Calculated properties

compound & space group & theory & V/N [Å3/atom] \\
\hline
tetragonal AgAu2 & I4_1/amd, No. 141 & r2SCAN & 17 \\
orthorhombic Ti3CrRh2 & Cmmm, No. 65 & r2SCAN & 14 \\
orthorhombic VW4Mo4 & Fmmm, No. 69 & r2SCAN & 15 \\
orthorhombic Cs4AtCl3 & Cmmm, No. 65 & r2SCAN+rVV10 & 46 \\